Simulation summary

compound  system  theory  remark  result
non-crystalline In–Ga–Zn oxide with [In]:[Ga]:[Zn] = 4:1:1  In atom (neighbours O at 2.05, 2.11, 2.15, 2.23, 2.30 and 2.62 Å; nearest metal Ga at 3.18 Å; 4.9 Å from the defect) at an O vacancy (charge +1; the missing O was bonded to 3 In and 1 Zn; nearest metals In at 2.2 Å, In at 2.3 Å, Zn at 2.6 Å, In at 2.6 Å and Ga at 3.3 Å)  LAK on r2SCAN geometries  not checked against measurements; a learned potential made the glass; it may ionize in a larger cell; the isotropic part lacks core polarization; this form is never the stable one in HSE06  isotropic part of the ¹¹⁵In hyperfine tensor 97.0 MHz; ¹¹⁵In HFCC (smallest-magnitude principal component) 96.0 MHz; A_mid(¹¹⁵In) (hyperfine principal value of intermediate magnitude) 96.0 MHz; ¹¹⁵In hyperfine interaction along the principal axis of strongest coupling 99.0 MHz
amorphous InGaZnO4  In atom (neighbours O at 2.08, 2.12, 2.21 and 2.23 Å; nearest metal Zn at 2.84 Å; 1.8 Å from the defect) with the most spin in its sphere at an O vacancy (charge +1; the missing O was bonded to 3 In and 1 Zn; nearest metals In at 1.8 Å, Zn at 1.9 Å, In at 2.5 Å, In at 2.6 Å and Ga at 3.5 Å)  LAK on r2SCAN geometries  not checked against measurements; a learned potential made the glass; the isotropic part lacks core polarization; this form is never the stable one in HSE06  isotropic part of the ¹¹⁵In hyperfine tensor 3003 MHz; ¹¹⁵In HFCC (smallest-magnitude principal component) 2898 MHz; A_mid(¹¹⁵In) (hyperfine principal value of intermediate magnitude) 2900 MHz; ¹¹⁵In hyperfine interaction along the principal axis of strongest coupling 3210 MHz
amorphous In-Ga-Zn oxide (In:Ga:Zn = 2:3:1)  metal with the most spin at an O vacancy (charge +1)  r²SCAN  not checked against measurements; a learned potential made the glass; this method's Ga and In couplings were 30 to 70% too small in two measured radicals; the isotropic part lacks core polarization; such forms are almost never the stable ones; some sites may ionize in a larger cell  isotropic ¹¹⁵In hyperfine coupling (mean over 9 sites where that is In) 4418 MHz; A_iso(¹¹⁵In) (min. of 9 sites where that metal is In) 2129 MHz; Fermi-contact term of the ¹¹⁵In hyperfine interaction (highest value among 9 sites where that atom is In) 6663 MHz; scatter (1σ) of the isotropic ¹¹⁵In hyperfine coupling (over 9 sites where that is In) 1731 MHz; isotropic ⁶⁹Ga hyperfine coupling (mean over 16 sites where that is Ga) 1897 MHz; isotropic ⁶⁹Ga hyperfine coupling (lowest of 16 sites where that is Ga) 820 MHz
non-crystalline In–Ga–Zn oxide with [In]:[Ga]:[Zn] = 1:4:1  In atom (neighbours O at 2.11, 2.11, 2.17, 2.19, 2.26 and 2.57 Å; nearest metal Ga at 3.29 Å; 5.13 Å from the defect) at an O vacancy (charge +1; the missing O was bonded to 1 Ga and 2 Zn; nearest metals Ga at 1.8 Å, Zn at 2.0 Å, Zn at 2.3 Å, Ga at 3.2 Å and Ga at 3.5 Å)  HSE06 on r2SCAN geometries  not checked against measurements; a learned potential made the glass; this method's Ga and In couplings were 30 to 70% too small in two measured radicals; the isotropic part lacks core polarization; this form is never the stable one in HSE06  isotropic part of the ¹¹⁵In hyperfine tensor 86.0 MHz; ¹¹⁵In HFCC (smallest-magnitude principal component) 83.0 MHz; A_mid(¹¹⁵In) (hyperfine principal value of intermediate magnitude) 84.0 MHz; ¹¹⁵In hyperfine interaction along the principal axis of strongest coupling 91.0 MHz
amorphous In-Ga-Zn oxide (In:Ga:Zn = 1:1:2)  In atom (neighbours O at 2.14, 2.14, 2.21 and 2.27 Å; nearest metal In at 3.40 Å; 2.09 Å from the defect) with the most spin in its sphere at an O vacancy holding two H (charge +1; as H2; the missing O was bonded to 2 In and 2 Zn; nearest metals In at 2.1 Å, Zn at 2.3 Å, In at 2.6 Å, Zn at 3.0 Å and Ga at 3.4 Å)  r²SCAN  not checked against measurements; a learned potential made the glass; it may ionize in a larger cell; this method's Ga and In couplings were 30 to 70% too small in two measured radicals; the isotropic part lacks core polarization; this form is never the stable one in HSE06  isotropic part of the ¹¹⁵In hyperfine tensor 5399 MHz; ¹¹⁵In HFCC (smallest-magnitude principal component) 5322 MHz; A_mid(¹¹⁵In) (hyperfine principal value of intermediate magnitude) 5324 MHz; ¹¹⁵In hyperfine interaction along the principal axis of strongest coupling 5552 MHz
non-crystalline In–Ga–Zn oxide with [In]:[Ga]:[Zn] = 1:2:1  In atom (neighbours O at 2.14, 2.14, 2.17, 2.18 and 2.23 Å; nearest metal Zn at 2.88 Å; 4.31 Å from the defect) at an O vacancy holding one H (charge 0; as H on metal; the missing O was bonded to 2 In, 1 Ga and 1 Zn; nearest metals In at 1.7 Å, Zn at 1.9 Å, Ga at 2.5 Å, In at 2.7 Å and Zn at 3.9 Å)  HSE06 on r2SCAN geometries  not checked against measurements; a learned potential made the glass; this method's Ga and In couplings were 30 to 70% too small in two measured radicals; the isotropic part lacks core polarization; this form is never the stable one in HSE06  isotropic part of the ¹¹⁵In hyperfine tensor 84.7 MHz; ¹¹⁵In HFCC (smallest-magnitude principal component) 84.3 MHz; A_mid(¹¹⁵In) (hyperfine principal value of intermediate magnitude) 84.5 MHz; ¹¹⁵In hyperfine interaction along the principal axis of strongest coupling 85.2 MHz
amorphous In-Ga mixed oxide with a molar In-to-Ga ratio of 3:1  metal with the most spin at an O vacancy (charge +1)  HSE06 on r2SCAN geometries  not checked against measurements; a learned potential made the glass; this method's Ga and In couplings were 30 to 70% too small in two measured radicals; the isotropic part lacks core polarization; such forms are almost never the stable ones; most sites may ionize in a larger cell  isotropic ¹¹⁵In hyperfine coupling (mean over 6 sites where that is In) 2655 MHz; A_iso(¹¹⁵In) (min. of 6 sites where that metal is In) 1012 MHz; Fermi-contact term of the ¹¹⁵In hyperfine interaction (highest value among 6 sites where that atom is In) 5926 MHz; scatter (1σ) of the isotropic ¹¹⁵In hyperfine coupling (over 6 sites where that is In) 1768 MHz
amorphous In-Zn oxide (In:Zn = 1:2)  In atom (neighbours O at 2.05, 2.05, 2.08 and 2.10 Å; nearest metal Zn at 3.06 Å; 2.52 Å from the defect) at an O vacancy (charge +1; the missing O was bonded to 4 In; nearest metals In at 1.9 Å, In at 2.0 Å, In at 2.5 Å, Zn at 2.9 Å and In at 3.0 Å)  LAK on r2SCAN geometries  not checked against measurements; a learned potential made the glass; it may ionize in a larger cell; the isotropic part lacks core polarization; this form is never the stable one in HSE06  isotropic part of the ¹¹⁵In hyperfine tensor 4.6 MHz; ¹¹⁵In HFCC (smallest-magnitude principal component) 1.9 MHz; A_mid(¹¹⁵In) (hyperfine principal value of intermediate magnitude) 3.0 MHz; ¹¹⁵In hyperfine interaction along the principal axis of strongest coupling 8.9 MHz
amorphous In-Ga oxide (In:Ga = 1:2)  In atom (neighbours O at 2.03, 2.07, 2.09 and 2.13 Å; nearest metal Ga at 3.00 Å; 2.09 Å from the defect) at an O vacancy (charge +1; the missing O was bonded to 2 In and 2 Ga; nearest metals Ga at 1.8 Å, In at 2.1 Å, In at 2.2 Å, Ga at 2.5 Å and Ga at 3.8 Å)  r²SCAN  not checked against measurements; a learned potential made the glass; this method's Ga and In couplings were 30 to 70% too small in two measured radicals; the isotropic part lacks core polarization; this form is never the stable one in HSE06  isotropic part of the ¹¹⁵In hyperfine tensor 297 MHz; ¹¹⁵In HFCC (smallest-magnitude principal component) 274 MHz; A_mid(¹¹⁵In) (hyperfine principal value of intermediate magnitude) 282 MHz; ¹¹⁵In hyperfine interaction along the principal axis of strongest coupling 335 MHz
amorphous In-Zn oxide (In:Zn = 1:1)  In atom (neighbours O at 2.06, 2.06, 2.13, 2.15 and 2.46 Å; nearest metal Zn at 2.77 Å; 2.12 Å from the defect) at an O vacancy (charge +1; the missing O was bonded to 3 In and 1 Zn; nearest metals Zn at 1.8 Å, In at 2.1 Å, In at 2.1 Å, In at 2.9 Å and In at 3.1 Å)  r²SCAN  not checked against measurements; a learned potential made the glass; it may ionize in a larger cell; this method's Ga and In couplings were 30 to 70% too small in two measured radicals; the isotropic part lacks core polarization; this form is never the stable one in HSE06  isotropic part of the ¹¹⁵In hyperfine tensor -23.3 MHz; ¹¹⁵In HFCC (smallest-magnitude principal component) -3.8 MHz; A_mid(¹¹⁵In) (hyperfine principal value of intermediate magnitude) -32.0 MHz; ¹¹⁵In hyperfine interaction along the principal axis of strongest coupling -34.2 MHz
amorphous In-Zn mixed oxide with a molar In-to-Zn ratio of 1:3  In atom (neighbours O at 2.04, 2.04, 2.11 and 2.22 Å; nearest metal Zn at 2.96 Å; 2.32 Å from the defect) at an O vacancy (charge +1; the missing O was bonded to 2 In and 1 Zn; nearest metals Zn at 1.8 Å, In at 2.2 Å, In at 2.3 Å, Zn at 3.2 Å and Zn at 3.3 Å)  r²SCAN  not checked against measurements; a learned potential made the glass; it may ionize in a larger cell; this method's Ga and In couplings were 30 to 70% too small in two measured radicals; the isotropic part lacks core polarization; this form is never the stable one in HSE06  isotropic part of the ¹¹⁵In hyperfine tensor 160 MHz; ¹¹⁵In HFCC (smallest-magnitude principal component) 151 MHz; A_mid(¹¹⁵In) (hyperfine principal value of intermediate magnitude) 152 MHz; ¹¹⁵In hyperfine interaction along the principal axis of strongest coupling 177 MHz
non-crystalline In–Ga–Zn oxide with [In]:[Ga]:[Zn] = 3:1:2  In atom (neighbours O at 2.00, 2.08, 2.23, 2.24 and 2.25 Å; nearest metal Zn at 3.13 Å; 2.74 Å from the defect) at interstitial H (charge 0; as H on metal; nearest metals Zn at 1.7 Å, Zn at 1.9 Å, In at 2.7 Å, Ga at 3.1 Å and In at 3.3 Å)  LAK on r2SCAN geometries  a learned potential made the glass; the structure isn't a minimum in HSE06; the isotropic part lacks core polarization; this form is never the stable one in HSE06  isotropic part of the ¹¹⁵In hyperfine tensor -45.9 MHz; ¹¹⁵In HFCC (smallest-magnitude principal component) -44.2 MHz; A_mid(¹¹⁵In) (hyperfine principal value of intermediate magnitude) -44.9 MHz; ¹¹⁵In hyperfine interaction along the principal axis of strongest coupling -48.5 MHz
non-crystalline In–Ga–Zn oxide with [In]:[Ga]:[Zn] = 2:1:2  In atom (neighbours O at 2.08, 2.09, 2.10 and 2.10 Å; nearest metal Zn at 3.19 Å; 4.7 Å from the defect) at an O vacancy (charge +1; the missing O was bonded to 1 In, 1 Ga and 1 Zn; nearest metals Ga at 1.7 Å, Zn at 2.0 Å, In at 2.1 Å, In at 3.3 Å and Zn at 3.4 Å)  LAK on r2SCAN geometries  not checked against measurements; a learned potential made the glass; the structure isn't a minimum in HSE06; the isotropic part lacks core polarization; this form is never the stable one in HSE06  isotropic part of the ¹¹⁵In hyperfine tensor 42.9 MHz; ¹¹⁵In HFCC (smallest-magnitude principal component) 40.7 MHz; A_mid(¹¹⁵In) (hyperfine principal value of intermediate magnitude) 40.9 MHz; ¹¹⁵In hyperfine interaction along the principal axis of strongest coupling 47.1 MHz
amorphous In-Ga mixed oxide with a molar In-to-Ga ratio of 1:5  In atom (neighbours O at 2.06, 2.08, 2.09, 2.12 and 2.17 Å; nearest metal Ga at 3.13 Å; 4.52 Å from the defect) at an O vacancy (charge +1; the missing O was bonded to 3 Ga; nearest metals Ga at 1.7 Å, Ga at 2.7 Å, Ga at 2.7 Å, Ga at 3.2 Å and Ga at 3.3 Å)  LAK on r2SCAN geometries  not checked against measurements; a learned potential made the glass; the isotropic part lacks core polarization; this form is never the stable one in HSE06  isotropic part of the ¹¹⁵In hyperfine tensor 206 MHz; ¹¹⁵In HFCC (smallest-magnitude principal component) 200 MHz; A_mid(¹¹⁵In) (hyperfine principal value of intermediate magnitude) 201 MHz; ¹¹⁵In hyperfine interaction along the principal axis of strongest coupling 216 MHz
amorphous In-Zn mixed oxide with a molar In-to-Zn ratio of 2:1  In atom (neighbours O at 2.16, 2.20, 2.24, 2.24 and 2.28 Å; H at 1.91 Å; nearest metal Zn at 3.28 Å; 1.91 Å from the defect) at an O vacancy holding two H (charge +1; as two H on metals; the missing O was bonded to 2 In and 2 Zn; nearest metals Zn at 2.1 Å, In at 2.3 Å, In at 2.5 Å, In at 3.0 Å and Zn at 3.3 Å)  HSE06 on r2SCAN geometries  a learned potential made the glass; the structure isn't a minimum in HSE06; this method's Ga and In couplings were 30 to 70% too small in two measured radicals; the isotropic part lacks core polarization; this form is never the stable one in HSE06  isotropic part of the ¹¹⁵In hyperfine tensor -236 MHz; ¹¹⁵In HFCC (smallest-magnitude principal component) -209 MHz; A_mid(¹¹⁵In) (hyperfine principal value of intermediate magnitude) -248 MHz; ¹¹⁵In hyperfine interaction along the principal axis of strongest coupling -249 MHz
non-crystalline In–Ga–Zn oxide with [In]:[Ga]:[Zn] = 2:1:1  In atom (neighbours O at 2.12, 2.16, 2.20, 2.22, 2.23 and 2.30 Å; nearest metal Zn at 2.89 Å; 4.72 Å from the defect) at an O vacancy (charge +1; the missing O was bonded to 1 In, 2 Ga and 1 Zn; nearest metals Ga at 1.8 Å, Ga at 1.9 Å, In at 2.2 Å, Zn at 2.2 Å and In at 3.7 Å)  HSE06 on r2SCAN geometries  not checked against measurements; a learned potential made the glass; this method's Ga and In couplings were 30 to 70% too small in two measured radicals; the isotropic part lacks core polarization; this form is never the stable one in HSE06  isotropic part of the ¹¹⁵In hyperfine tensor 80.0 MHz; ¹¹⁵In HFCC (smallest-magnitude principal component) 77.7 MHz; A_mid(¹¹⁵In) (hyperfine principal value of intermediate magnitude) 77.9 MHz; ¹¹⁵In hyperfine interaction along the principal axis of strongest coupling 84.4 MHz
amorphous In-Ga mixed oxide with a molar In-to-Ga ratio of 1:1  In atom (neighbours O at 2.14, 2.15, 2.16, 2.18, 2.18 and 2.24 Å; nearest metal Ga at 3.04 Å; 4.72 Å from the defect) at an O vacancy (charge +1; the missing O was bonded to 2 In and 1 Ga; nearest metals Ga at 1.7 Å, In at 1.9 Å, In at 2.7 Å, Ga at 3.1 Å and Ga at 3.2 Å)  LAK on r2SCAN geometries  not checked against measurements; a learned potential made the glass; the isotropic part lacks core polarization; this form is never the stable one in HSE06  isotropic part of the ¹¹⁵In hyperfine tensor 60.7 MHz; ¹¹⁵In HFCC (smallest-magnitude principal component) 57.5 MHz; A_mid(¹¹⁵In) (hyperfine principal value of intermediate magnitude) 57.6 MHz; ¹¹⁵In hyperfine interaction along the principal axis of strongest coupling 67.1 MHz
non-crystalline In–Ga–Zn oxide with [In]:[Ga]:[Zn] = 2:1:3  In atom (neighbours O at 2.11, 2.15, 2.16 and 2.22 Å; nearest metal In at 3.02 Å; 3.68 Å from the defect) with the most spin in its sphere at an O vacancy holding one H (charge 0; as H on metal; the missing O was bonded to 3 In and 1 Zn; nearest metals In at 2.0 Å, In at 2.1 Å, Zn at 2.4 Å, Zn at 3.2 Å and Zn at 3.2 Å)  HSE06 on r2SCAN geometries  not checked against measurements; a learned potential made the glass; it may ionize in a larger cell; this method's Ga and In couplings were 30 to 70% too small in two measured radicals; the isotropic part lacks core polarization; this form is never the stable one in HSE06  isotropic part of the ¹¹⁵In hyperfine tensor 3328 MHz; ¹¹⁵In HFCC (smallest-magnitude principal component) 3269 MHz; A_mid(¹¹⁵In) (hyperfine principal value of intermediate magnitude) 3271 MHz; ¹¹⁵In hyperfine interaction along the principal axis of strongest coupling 3445 MHz
amorphous In-Ga-Zn oxide (In:Ga:Zn = 10:1:1)  In atom (neighbours O at 2.14, 2.16, 2.17, 2.18, 2.18 and 2.39 Å; nearest metal Ga at 3.02 Å; 5.08 Å from the defect) at an O vacancy (charge +1; the missing O was bonded to 3 In; nearest metals In at 1.7 Å, In at 2.2 Å, In at 2.3 Å, In at 3.2 Å and In at 3.6 Å)  LAK on r2SCAN geometries  not checked against measurements; a learned potential made the glass; the isotropic part lacks core polarization; this form is never the stable one in HSE06  isotropic part of the ¹¹⁵In hyperfine tensor 44.2 MHz; ¹¹⁵In HFCC (smallest-magnitude principal component) 41.8 MHz; A_mid(¹¹⁵In) (hyperfine principal value of intermediate magnitude) 42.3 MHz; ¹¹⁵In hyperfine interaction along the principal axis of strongest coupling 48.6 MHz
non-crystalline In–Ga–Zn oxide with [In]:[Ga]:[Zn] = 3:1:1  metal with the most spin at an O vacancy holding one H (charge 0; with one electron trapped on metals)  LAK on r2SCAN geometries  not checked against measurements; a learned potential made the glass; the isotropic part lacks core polarization; such forms are almost never the stable ones; some sites may ionize in a larger cell  isotropic ¹¹⁵In hyperfine coupling (mean over 4 sites where that is In) 3598 MHz; A_iso(¹¹⁵In) (min. of 4 sites where that metal is In) 2417 MHz; Fermi-contact term of the ¹¹⁵In hyperfine interaction (highest value among 4 sites where that atom is In) 4831 MHz; scatter (1σ) of the isotropic ¹¹⁵In hyperfine coupling (over 4 sites where that is In) 1310 MHz
non-crystalline In–Ga–Zn oxide with [In]:[Ga]:[Zn] = 3:2:1  In atom (neighbours O at 2.05, 2.13, 2.17, 2.26 and 2.29 Å; nearest metal Zn at 3.09 Å; 4.66 Å from the defect) at an O vacancy (charge +1; the missing O was bonded to 3 In and 1 Ga; nearest metals In at 1.9 Å, In at 2.3 Å, In at 2.5 Å, Ga at 2.8 Å and In at 3.8 Å)  HSE06 on r2SCAN geometries  not checked against measurements; a learned potential made the glass; it may ionize in a larger cell; this method's Ga and In couplings were 30 to 70% too small in two measured radicals; the isotropic part lacks core polarization; this form is never the stable one in HSE06  isotropic part of the ¹¹⁵In hyperfine tensor 261 MHz; ¹¹⁵In HFCC (smallest-magnitude principal component) 257 MHz; A_mid(¹¹⁵In) (hyperfine principal value of intermediate magnitude) 258 MHz; ¹¹⁵In hyperfine interaction along the principal axis of strongest coupling 269 MHz
amorphous In-Zn mixed oxide with a molar In-to-Zn ratio of 5:1  In atom (neighbours O at 2.05, 2.21, 2.23, 2.23, 2.33 and 2.52 Å; nearest metal In at 3.11 Å; 6.82 Å from the defect) at an O vacancy holding one H (charge 0; as H on metal; the missing O was bonded to 3 In and 1 Zn; nearest metals Zn at 2.1 Å, In at 2.1 Å, In at 2.2 Å, In at 2.4 Å and In at 3.4 Å)  r²SCAN  not checked against measurements; a learned potential made the glass; it may ionize in a larger cell; this method's Ga and In couplings were 30 to 70% too small in two measured radicals; the isotropic part lacks core polarization; this form is never the stable one in HSE06  isotropic part of the ¹¹⁵In hyperfine tensor 70.5 MHz; ¹¹⁵In HFCC (smallest-magnitude principal component) 68.2 MHz; A_mid(¹¹⁵In) (hyperfine principal value of intermediate magnitude) 69.0 MHz; ¹¹⁵In hyperfine interaction along the principal axis of strongest coupling 74.2 MHz